First-principles data

non-crystalline Y2Si2O7, one H2O molecule, at one cell's bottleneck, in a ring of 3 Y, 3 Si and 6 O atoms, centred 1.67 Å from the nearest atom of the undisturbed glass, closest contact H to O 1.72 Å / rev-vdW-DF2 on r2SCAN+rVV10 geometries (remark: not checked against measurements; a learned potential made the glass; for the intact gas, which may also react with the glass; a lower path may be missing) / activation energy for permeation, from the gas phase to the top of the easiest path through the glass: 1.45 eV / percolation barrier for diffusion through the glass, measured from the deepest site: 2.97 eV
non-crystalline Hf2Si2O5N2, one H2O molecule / rev-vdW-DF2 on r2SCAN+rVV10 geometries (remark: not checked against measurements; a learned potential made the glass; for the intact gas, which may also react with the glass; may be too low, as a cell with no path isn't counted; in some cells the gas reacts beyond the saddle, or a lower path may be missing) / median permeation barrier over 4 cells (highest point on the lowest-barrier path through the glass, relative to the free gas): 1.86 eV / median diffusion barrier over 4 cells (highest point on the lowest-barrier path through the glass, relative to the lowest-energy site): 2.75 eV